{"compound": "lithium strontium actinium sulfide LiSrAcS3", "space_group": "P21/m, No. 11", "method": "r2SCAN+rVV10", "E_above_hull [meV/atom]": 99, "atomization energy per atom [eV atom⁻¹]": 4.96, "density [g/cm^3]": 4.42, "energy of formation including the spin-orbit interaction [eV atom⁻¹]": -2.187}
{"compound": "intermetallic V5Ru2Rh", "space_group": "I4/mmm, No. 139", "method": "r²SCAN", "ratio of absorption cross-section to particle volume for a small sphere suspended in water at wavelengths of 400 to 700 nm [μm²/μm³]": 8.2, "ratio of absorption cross-section to particle volume for a small sphere suspended in water at wavelengths of 700 to 1350 nm [μm²/μm³]": 3.3}
{"compound": "RbTlMn2Br8", "space_group": "P-3", "method": "HSE", "computed direct gap E_g^dir [eV]": 1.75, "computed E_g (with SOC) [eV]": 1.67}
{"compound": "intermetallic Y3Mg3Zn2Ga", "space_group": "P-62m, No. 189", "method": "r²SCAN", "imaginary dielectric function ε_2 (interband only) at 3 eV": 7.9, "imaginary dielectric function ε_2 (interband only) at 5 eV": 6.4}
{"compound": "intermetallic TiAgZn4", "space_group": "P6/mmm, No. 191", "method": "r²SCAN", "formation enthalpy [eV atom⁻¹]": -0.12}
{"compound": "intermetallic MnCu5Zn8", "space_group": "C2, No. 5", "method": "r²SCAN", "magnetisation μ_0M [T]": 0.26, "spin polarization P at the Fermi energy [%]": -26}
{"compound": "barium platinum zinc boride Ba2Pt6ZnB", "space_group": "R-3m, No. 166", "method": "r²SCAN", "imaginary dielectric function ε_2 (interband only) at 0.5 eV": 28, "imaginary dielectric function ε_2 (interband only) at 0.75 eV": 20, "imaginary dielectric function ε_2 (interband only) at 1 eV": 24, "imaginary dielectric function ε_2 (interband only) at 1.25 eV": 27, "imaginary dielectric function ε_2 (interband only) at 1.5 eV": 26, "imaginary dielectric function ε_2 (interband only) at 2 eV": 19}
{"compound": "intermetallic Ba2Cu3", "space_group": "R-3m, No. 166", "method": "r²SCAN", "spectral extent of optical hyperbolicity [eV]": 0.00, "average imaginary part of the interband relative permittivity (800–2500 nm)": 28}